According to r2SCAN+rVV10, the (101) surface of Bi2AlSe2BrCl4 (P-1) (ending in half a plane of Br over Cl) has a vertical relaxation of surface bromine (negative towards the centre of the slab) of 0.07 Å.
At the r2SCAN level, the (111) surface of Rh2CuGe (Fm-3m) (ending in half a plane of Cu over Rh) shows a vertical relaxation of surface copper (negative towards the centre of the slab) of -0.05 Å.